{"formula": "B1 CaTe", "case": "(110) slab, t_film = 15.6 Å", "xc": "DFT-LDA", "surface energy [J/m2]": 0.84}
{"formula": "orthorhombic Ni3 Pd1", "sg": "Pmmm", "case": "(110) slab, t_film = 4.1 Å", "xc": "GGA-PBEsol", "mean distance to the nearest neighbour [Å]": 2.429, "distance between the film's outermost nuclei [Å]": 2.249, "shortest distance between two atoms [Å]": 2.389}